DFT results

According to PBEsol on HSE06 geometries, Al on Hf's site next to interstitial H in HfO2 (space group Pca21) (charge +1, spin 1/2, about C1 symmetry, nucleus: O with 1 H at 0.98 Å, 1 Al at 1.94 Å and 2 Hf at 2.37 to 2.57 Å, 2.73 Å from the atom with the most spin) (remark: a lower, rearranged state exists; the electron may be partly the host's own) has an isotropic hyperfine parameter a for ¹⁷O of -4.66 MHz, a ¹⁷O anisotropic hfi parameter (A∥ − a)/2 of -4.96 MHz, an e²qQ/h for ¹⁷O of -4.30 MHz and a site spin magnetisation (Voronoi-cell integration) of 0.027 electrons. According to DD-PBE0 on HSE06 geometries, a Hf-for-Al substitution neighboring interstitial H in sapphire (aluminum(III) oxide) (charge +1, spin 1/2, about C1 symmetry, nucleus: O with 4 Al at 1.88 to 2.00 Å and 1 H at 2.03 Å, 2.03 Å from the atom with the most spin, mean of 2 alike) (remark: this charge is never the stable one) has an isotropic hyperfine parameter a for ¹⁷O of -25.2 MHz, a ¹⁷O anisotropic hfi parameter (A∥ − a)/2 of -8.76 MHz, an e²qQ/h for ¹⁷O of 2.08 MHz and a site spin magnetisation (Voronoi-cell integration) of 0.046 electrons. According to r2SCAN on HSE06 geometries, a Co-for-Zr substitution in monoclinic zirconium(IV) oxide (charge +1, spin 2, about C1 symmetry, nucleus: O with 1 Co at 2.19 Å and 2 Zr at 2.25 to 2.28 Å, 2.19 Å from the atom with the most spin) (remark: a lower, rearranged state exists; the ground state is unsure; in a test radical the isotropic part was over 25% off the all-electron value) has an isotropic hyperfine parameter a for ¹⁷O of -37.1 MHz and a ¹⁷O anisotropic hfi parameter (A∥ − a)/2 of -28.7 MHz.